DFT results

Calculations on an O atom (bonded to 1 Si at 1.65 Å, 1 Hf at 2.22 Å and 1 Zr at 2.30 Å; 3.8 Å from the defect's centre; at the interface) at an O vacancy (charge +2; 0.4 Å into the orthorhombic Hf0.5Zr0.5O2 from the interface) in a stack of orthorhombic Hf0.5Zr0.5O2(100) on amorphous SiO2 with PBEsol ΔSCF on HSE06 geometries (remark: atoms' shifts narrowly missed their lab check; one small model of the interface; the alloy is an ordered stand-in; atoms move off their sites) yield a core-level O 1s binding-energy shift (relative to the mean line inside the orthorhombic Hf0.5Zr0.5O2 without the defect) of 0.70 eV, an initial-state part of the O 1s shift (relative to the mean line inside the orthorhombic Hf0.5Zr0.5O2 without the defect) of 0.14 eV and an O 1s ΔBE, final-state part (ref. mean line inside defect-free o-Hf0.5Zr0.5O2) of 0.56 eV.
Calculations on an O atom (bonded to C, and to Si of the surface) of intact adsorbed CF3COOH on dried amorphous SiO2, with strained, exposed Si and 1.4 free OH per nm² (coverage 0.69 per nm²) with PBEsol ΔSCF on r2SCAN+rVV10 geometries (remark: not checked against measurements; one small patch, and a learned potential made the glass; the surface is metastable, as it has a lower form; at best metastable, as a reacted form is lower) yield an O 1s core-level shift with respect to C-bound O in gaseous CF3COOH of 0.95 eV.